When a PtNiGeSi(010) slab (Pmc21) (11.9 Å thick layer) is calculated with r2SCAN, the work function φ is 4.7 eV.
When the (001) surface of SrCrO4 (P21/c) (3.4 Å film) is calculated with PBE (remark: doubtful), the E_vac − E_VBM is 7.1 eV.